Calculations on a Bi$_{2}$Se$_{3}$/α-In$_{2}$Se$_{3}$ heterostructure (monolayer on polar monolayer) (1×1 on 1×1 cells, the polar layer strained to fit, the polar layer's dipole towards Bi2Se3, which lies on its fourfold side) with optB86b-vdW (remark: not checked against measurements) yield a conduction band edge of Bi2Se3 relative to the vacuum below the polar layer of -6.295 eV.